Calculated properties

In4SbSe3 (I4/mmm), 121Sb Mössbauer spectrum by r2SCAN+rVV10 -> chemical isomer shift of antimony with respect to InSb -0.33 mm/s, quadrupole coupling eQV_zz at the Sb site -0.70 mm/s
NaPbF5 (C2/c, no. 15) by r²SCAN -> ΔEf -2.37 eV/atom
NiP2O6 (C2/c, no. 15) by r2SCAN+U -> average Ni Bader charge 1.47 e, average P Bader charge 3.89 e, average O Bader charge -1.54 e
SrCa2Rh3O8 (R3m, no. 160) by HSE -> theoretical Eg^dir 0.14 eV
Ca3PbS4 (Pmmm, no. 47) by HSE -> theoretical Eg^dir 2.85 eV, theoretical band gap including spin-orbit coupling 2.08 eV, theoretical spin-orbit-corrected direct band-gap energy 2.08 eV
Hf2ZrS6 (C2/m) by r2SCAN+rVV10 -> average Hf Bader charge 2.25 e, average Zr Bader charge 2.20 e, average S Bader charge -1.11 e
Ti4C2AsS (P-6m2) by r²SCAN -> ΔEf -1.22 eV/atom
Ca2Au3 (Cmcm, no. 63) by r²SCAN -> unscreened intraband plasma energy 4.49 eV, lowest unscreened intraband plasma energy over electric-field directions 4.10 eV, lowest plasmon frequency 8.42 eV, −Re(ε)/Im(ε) at a wavelength of 633 nm 0.65, αs (opaque sample) 42 %, T_lum (film thickness 10 nm) 46 %
Cs2Rb3TlBr6 (C2/m, no. 12) by r2SCAN shifted to the HSE06 gap + spin-orbit coupling -> direct absorption edge (α = 1 μm⁻¹) 4.47 eV, theoretical excess of the optical onset over the energy gap 0.01 eV, direct absorption edge (α = 10 μm⁻¹) 4.69 eV, direct contribution to the absorption coefficient at 589 nm 0.00 per μm, theoretical maximum power conversion efficiency of a 0.5 μm thick solar cell from direct absorption 0.0 %
CaRhF6 (R-3, no. 148) by r²SCAN -> nearest-neighbour Rh–F distance 1.91 Å, nearest-neighbour Ca–F distance 2.26 Å
HfPtAu (P4/nmm, no. 129) by r²SCAN -> nearest-neighbour Hf–Pt distance 2.77 Å, nearest-neighbour Pt–Au distance 2.81 Å
Y5ScCu4 (P4/mmm, no. 123) by r²SCAN -> Y-4d N(EF) per eV per Y atom 0.74, Sc-3d N(EF) per eV per Sc atom 0.94, Cu-3d N(EF) per eV per Cu atom 0.084
Gd3Pd6Sb5 (Pmmn, no. 59), 155Gd Mössbauer spectrum by r²SCAN -> site-averaged isomer shift δIS (rel. to SmPd3 source) 0.66 mm/s
Ga4GeSb2Te (I-42m), 121Sb Mössbauer spectrum by r2SCAN+rVV10 -> chemical isomer shift of antimony with respect to InSb 0.80 mm/s, quadrupole coupling eQV_zz at the Sb site -0.59 mm/s, zz component of the Sb electric-field-gradient tensor in its principal axis system 1.35 ×10²¹ V/m², Sb-site field-gradient asymmetry parameter 0.00
SnGeF6 (Fm-3m) by r²SCAN -> bulk modulus K 58 GPa
Y3Mg2TiS8 (R-3m) by r²SCAN -> mean Ti spin magnetic moment including the spin polarization it induces 1 μ_B